We ran HSE06 on an Au interstitial defect in wurtzite gallium nitride (charge 0, spin 1/2, about C1 symmetry) and found that its total net spin on gold atoms is 0.01 electrons, its total net spin on gallium atoms is 0.52 electrons and its total net spin on nitrogen atoms is 0.47 electrons.
We ran HSE06 on a complex of an Au substitutional and a Ge substitutional in diamond cubic silicon (charge +1, spin 1, about Cs symmetry) (remark: the ground state is unsure) and found that its total net spin on gold atoms is 0.34 electrons, its total net spin on germanium atoms is 0.03 electrons and its total net spin on silicon atoms is 1.62 electrons.
When substitutional Au on the In site in zinc-blende indium phosphide (space group F-43m) (charge +1, spin 3/2, about Td symmetry) is calculated with DD-PBE0 on HSE06 geometries (remark: the ground state is unsure), the total net spin on gold atoms is 0.44 electrons, the total net spin on indium atoms is 0.25 electrons and the total net spin on phosphorus atoms is 2.31 electrons.
We ran r²SCAN on HSE06 geometries on an Au substitutional in cubic diamond (carbon) (charge 0, spin 3/2, about Td symmetry) and found that its total net spin on gold atoms is 0.62 electrons and its total net spin on carbon atoms is 2.38 electrons.
We ran PBEsol on HSE06 geometries on Au on Zr's site in monoclinic ZrO2 (space group P21/c) (charge +2, spin 1/2, about C1 symmetry) and found that its total net spin on gold atoms is 0.00 electrons, its total net spin on oxygen atoms is 1.03 electrons and its total net spin on zirconium atoms is -0.03 electrons.